Computed values

PBEsol on r2SCAN+rVV10 geometries gives an unsupported 3-cation-layer (001) slab cleaved from ferroelectric o-HfO2 (Pca21) (polarization along the c axis, (1×2) surface cell, 1 O²⁻ added to the positive side and 1 removed from the negative side per 52 Å²) (remark: not checked against measurements) a bulk energy of the parent phase with respect to monoclinic P21/c bulk of 60.0 meV per cation.

r2SCAN + one-dimensional multiphonon theory with HSE06 coupling predicts that the Na interstitial (Na_i) in α-quartz SiO2 (P3221) (total magnetic moment 1 μB for q = 0 and 0 μB for q = -1, metastable configuration at q = 0) (remark: one charge is never the lowest (negative U); one vibration describes it poorly; near or past the s-wave limit, so it only shows fast capture; such values missed their lab check badly, and real capture can be far faster) has an electron capture cross section by direct multiphonon emission at 300 K for the defect in charge state 0 of 3.6e-13 cm².

r2SCAN + T-matrix and Boltzmann transport gives Li on the C site (Li_C) in 4H-SiC (P63mc) (polytype 4H, site C(k), defect charge +3, Li off-site after relaxation, similar to interstitial + adjacent vacancy, free-carrier scattering excluded, 1E20 defects/cm3) (remark: this method missed its lab check on dopants that give free carriers; the defect's scattering is probably a little low) a mean phonon-defect scattering rate at 2 THz (force-constant perturbation only) of 0.61 ns⁻¹, a mean phonon-defect scattering rate at 3 THz (force-constant perturbation only) of 27 ns⁻¹, a mean phonon-defect scattering rate at 4 THz (force-constant perturbation only) of 34 ns⁻¹, a mean phonon-defect scattering rate at 6 THz (force-constant perturbation only) of 220 ns⁻¹, a mean phonon-defect scattering rate at 8 THz (force-constant perturbation only) of 120 ns⁻¹ and a mean phonon-defect scattering rate at 12 THz (force-constant perturbation only) of 150 ns⁻¹.

RPBE//r2SCAN+rVV10 predicts that the reaction SiMe3(NHSiMe3) → C6H18NSi2* + H* (by C-H scission; SiMe3(NHSiMe3) = hexamethyldisilazane) on pristine Mo(110) (surface cell area 1.12 nm²) (remark: r2SCAN+rVV10 missed its lab check on barriers) has an ETS − EIS, with the adsorbed state as initial state (IS) of 0.64 eV and an ETS − E(separated reactants) of 1.58 eV.

transition-state theory on r2SCAN+rVV10 (no better than guessing on published processes) predicts that the initial uptake of tricarbonyl(trimethylenemethane)ruthenium after the inhibitor butylphosphonic acid (100 Pa; a full layer wherever it stays) on pair of bare Ru(0001) and, as its reference, amorphous SiO2 with 4.1 OH/nm² (precursor supplied at 10 Pa) (remark: this method missed its lab check on sticking probabilities; first steps on ideal surfaces, not a film's selectivity; one patch of a glass that a learned potential made; the reference surface relaxed to a lower form; the slab has a lower form; this approach missed its lab check on selectivity; uptake on Ru(0001) is rough; uptake on SiO2 may be too high) has an orders of magnitude by which uptake on Ru(0001) is faster than on SiO2 at 150 °C of -54.2 and an orders of magnitude by which uptake on Ru(0001) is faster than on SiO2 at 250 °C of -43.8.

ωB97X-D3(BJ) predicts that gaseous SnF4(NH3)⁻ (doublet, anion of: amminetetrafluorotin) has a minimum center–ligand bond length r(Sn–F) of 1.977 Å, a largest Sn–F separation between centre and ligand of 2.034 Å, a Sn–N distance of 2.491 Å, a smallest fluorine–tin–fluorine angle of 91 degrees, a max. bond angle F-Sn-F of 157 degrees and a minimum bond angle θ(F–Sn–N) of 75 degrees.

DFT-r2SCAN predicts that an O atom (bonded to 2 Ga and 1 Zn; 3.95 Å from the defect) at an O vacancy (charge +2; the missing O was bonded to 2 Ga and 1 Zn; nearest metals Zn at 2.6 Å, Ga at 2.9 Å, Ga at 3.0 Å, Ga at 3.1 Å and Ga at 3.2 Å) in amorphous Ga-Zn mixed oxide with a molar Ga-to-Zn ratio of 2:1 (remark: not checked against measurements; a learned potential made the glass; without the cell's charged background, about 0.2 eV higher per unit of positive charge; with the core hole its sign may differ) has an initial-state O 1s core-level binding energy shift relative to the O average in the defect-free film of -0.05 eV and an initial-state O 1s core-level binding energy shift relative to the same atom in the defect-free structure of -0.02 eV.

RPBE//r2SCAN+rVV10 gives the reaction HF(g) → HF(surface, split or whole) on AlN(10-10), with one F on each top Al and one H on each top N, after adsorbing 2.2 HF per nm² (0.93 nm² cell) (remark: not checked against measurements; a rebuilt layer, which a real surface needn't reach) a coverage-averaged reaction energy, 0 → this coverage of -0.69 eV and an average ΔE of reaction over the coverage range from 1.1 per nm² to the present coverage of -1.23 eV.

r2SCAN ΔSCF on r2SCAN+rVV10 geometries predicts that a C atom (in C5H7O; bonded to 2 C, and to Si of the surface) of reacted acetylacetone (enol) (split into C5H7O (on Si) and OH (on Si)) on clean (100) surface of silicon with p(2×2) ordering of buckled dimers (0.85 nm⁻² coverage) (remark: not checked against measurements; other products may be lower; less sure, as electrons probably drifted into a level that the hole pulls down) has a C 1s core-level binding energy shift ΔEB referenced to C bonded to O and 2 C in the free Hacac molecule (1.31, 1.38 and 1.49 Å from its heavy neighbors) of -3.74 eV and a final-state (screening) part of the C 1s shift (relative to C bonded to O and 2 C in gaseous Hacac, 1.31, 1.38 and 1.49 Å from its heavy neighbours) of -3.67 eV.

transition-state theory on r2SCAN+rVV10 gives the reaction O-[C3H9Si]* + Hf(NMe2)4 → O-Hf(NMe2)3* + [C3H9Si]NMe2 (Hf(NMe2)4 = tetrakis(dimethylamido)hafnium) at a full inhibitor layer of (dimethylamino)trimethylsilane (bound by SiMe3(NMe2) + H* → SiC3H9* + C2H7N; 3.4 per nm²), less one molecule per cell, on amorphous InGaZnO4 surface with an OH density of 6.9 nm⁻² (A = 1.16 nm², P = 10 Pa) (remark: not checked against measurements; one patch of a glass that a learned potential made; the slab has a lower form; with estimated vibrations) a log10 of the net rate per site in s⁻¹ at 150 °C, ignoring competing reactions of -27.4, a log10 of the net rate per site in s⁻¹ at 250 °C, ignoring competing reactions of -23.4 and a log10 of the net rate per site in s⁻¹ at 350 °C, ignoring competing reactions of -20.7.

DFT-r2SCAN gives an O atom (bonded to 1 In, 1 Ga and 1 Zn; 2.91 Å from the defect) at interstitial H (charge -1; as H on metal; nearest metals In at 1.8 Å, In at 2.2 Å, Ga at 2.9 Å, In at 3.0 Å and Zn at 3.7 Å) in amorphous In-Ga-Zn-O (In:Ga:Zn = 3:1:1) (remark: not checked against measurements; a learned potential made the glass; usually not the lowest form at this charge; includes a lasting rearrangement of the glass; without the cell's charged background, about 0.2 eV higher per unit of positive charge; with the core hole its sign may differ) an initial-state O 1s core-level binding energy shift relative to the O average in the defect-free film of -0.41 eV and an initial-state O 1s core-level binding energy shift relative to the same atom in the defect-free structure of -0.09 eV.

transition-state theory on ωB97M-V//r2SCAN+rVV10 gives MoO2Cl2 adsorbed on a full inhibitor layer of acetic acid (bound by AcOH + NH2* → C2H3O2* + NH3; 4.3 per nm²), less one molecule per cell, on amorphous Si3N4 with surface densities of 4.3 NH2 and 4.3 NH per nm² (surface cell area 1.16 nm²) (remark: not checked against measurements; one patch of a glass that a learned potential made; the slab has a lower form; with estimated vibrations) a kB T² d ln k_des/dT for molecular desorption at 400 °C of 1.37 eV, a log10(k_des/s⁻¹) for molecular desorption at 250 °C of 4.4, a log10(k_des/s⁻¹) for molecular desorption at 400 °C of 7.4 and a log10(k_des/s⁻¹) for molecular desorption at 550 °C of 9.2.

transition-state theory on rev-vdW-DF2//r2SCAN+rVV10 predicts that tetrakis(dimethylamido)hafnium adsorbed on a full inhibitor layer of butanethiol (bound by BuSH → C4H9S* + ½ H2; 5.4 per nm²) on pristine Pt(111) (A = 1.67 nm², P = 10 Pa) (remark: not checked against measurements; with estimated vibrations) has a log10(θ) at adsorption-desorption equilibrium for the intact molecule, 250 °C, reactions ignored of -11.1.

r2SCAN-D4/SMD//B3LYP-D4 predicts that NH4⁺-assisted cleavage by F⁻ of the Si–O bond in a Si(OSiH3)3-OH cluster representing SiO2 in water (3 additional explicit water molecules, 1 M preassociated etchant, associative pathway) (remark: this method missed its lab check) has a Gibbs free energy of the reactant complex relative to the separated reactants at 25 °C of 9.9 kJ mol⁻¹, a ΔG of TS1 for Si-F bond formation at 25 °C with respect to the separate reactants of 38.8 kJ mol⁻¹, a relative free energy ΔG of the adduct IM1 at 25 °C (separated reactants taken as zero) of 21.7 kJ mol⁻¹, a ΔG(IM2) relative to isolated reactants (adduct, T = 25 °C) of 45.6 kJ mol⁻¹, a G(TS3, Si-O breaking) − ΣG(isolated reactants) at 25 °C of 66.1 kJ mol⁻¹ and a ΔG(separated reactants → product complex) at 25 °C of 24.8 kJ mol⁻¹.

PBE0-D3(BJ) on r2SCAN+rVV10 geometries predicts that the reaction C=C + H2O → C(OH)-CH of one molecule with one C=C bond in a-C:H network whose H atomic fraction is 36% (represented by C96H54) (at one 1.37 Å bond picked for a low product, with the attacked C bonded to 1 H and 2 C, and the double bond's other C to 3 C at angles of 108° and 127° to the bond) (remark: the same calculation in r2SCAN+rVV10 missed its lab check on reaction energies; the glass is a bond-switching model) has an energy change on reaction, starting from the free gas and the gas-free glass (negative when favoured) of -0.93 eV.

optB88-vdW//rev-vdW-DF2 gives the carbon-depositing step CH3C(C)C* → CH3CC* + C* on the (111) face of iridium (remark: the same calculation in rev-vdW-DF2 missed its lab check) an activation energy from the adsorbed reactant of 1.10 eV.